{"formula": "tetragonal TiTaO₄", "sg": "I4₁md", "xc": "BLYP", "net magnetization [μB per atom]": 0.17}
{"formula": "VCrO2Cl2", "sg": "Pmm2", "case": "sheet, 1 layer", "xc": "rev-vdW-DF2", "net magnetization [μB per atom]": 0.83}
{"formula": "TiIrBr6", "sg": "C2", "case": "sheet, 1 layer", "xc": "PBE+D3(BJ)", "net magnetization [μB per atom]": 0.12}
{"formula": "CoPd", "case": "(001) film, about 9 Å thick ({311} on the underlying cubic axes), with Ir for the outermost Pd", "xc": "GGA-PBE", "net magnetization [μB per atom]": 1.10}
{"formula": "tetragonal MnCoFe₃Ni₃", "sg": "P4̄m2", "xc": "GGA-PBE", "net magnetization [μB per atom]": 1.77}
{"formula": "orthorhombic GdYGe₂", "sg": "Amm2", "xc": "r2SCAN meta-GGA", "net magnetization [μB per atom]": 1.85}
{"formula": "monoclinic CoNiAg₂Cu₄", "sg": "Pm", "xc": "GGA-PBEsol", "net magnetization [μB per atom]": 0.25}
{"formula": "orthorhombic CeLaTe₆", "sg": "Amm2", "case": "sheet, N = 2 layers", "xc": "DFT-LDA", "net magnetization [μB per atom]": 0.06}